Computed values

formula; symmetry; system; method; result
monoclinic mercury cobalt niobium oxide (Hg2CoNb2O8); #15; -; PBE+U; highest spin moment of any atom 2.750 μ_B
hexagonal Ca3SeTe2; #187; -; PBEsol; m_e* 0.46 mₑ
CoAg; P-6m2; -1% uniaxial strain along [11-20]; PBE; V/N 14.6 Å^3/atom
orthorhombic W-Mo compound WMo2; #69; [001] axis strained uniaxially by +4.5%; EAM (force field); "strain-induced change in total energy 33.20 meV atom⁻¹; σ_uniaxial (tensile > 0) 15.08 GPa"